{"formula": "amorphous InGaZnO4 of low density (4.75 g/cm³)", "case": "O atom (neighbours Ga at 1.85 Å (which has 4 O), Zn at 2.00 Å (4 O), In at 2.11 Å (5 O)), defect-free, quenched sample 1", "xc": "LAK ΔSCF on r2SCAN geometries", "remark": "not checked against measurements; a learned potential made the glass", "core-level O 1s binding-energy shift (relative to its element's mean in the defect-free film) [eV]": -0.11}